Simulation summary

In3AlAs2Sb2 (P3m1), selenium-for-antimony substitution (SeSb) (site 2 of 2), 1/8 substitution by HSE -> calculated E_gap (HOMO-LUMO) 0.000 eV
Zr2S3Se (C2/m), 2D sheet, 1-layer slab by PET-OMat-S+D3(BJ) (machine-learned potential) -> heat of formation -1.49 eV per atom
GeSiC (I-4m2), (100) face, 5.0 Å thick layer by r2SCAN+D3(BJ) -> work function 5.10 eV
VSn2S5Se (Cm), 2D sheet, 1-layer slab by rVV10 (remark: doubtful: the gap is so narrow that the bands may be crossed or inverted) -> calculated band gap Eg 0.02 eV
Ca2PdAu (P4/mmm), neutral vacant gold site (VAu), 32-site supercell, all Δμ = 0 relative to the elemental phases by HSE (remark: doubtful: it includes the strain energy of another functional's geometry) -> E_f 1.22 eV
FrRbMnF6 (F-43m), (110) face, 6.3 Å thick layer by HSE -> total magnetic moment per atom 0.33 Bohr magnetons per atom
AuZn5 (P2_1/m), (010) face, 12.0 Å thick layer by optB88-vdW -> work function 3.45 eV
RuCo5Al6 (Cmmm), (010) face, 12.1 Å thick layer by r²SCAN -> γ_surf 2.62 J m⁻²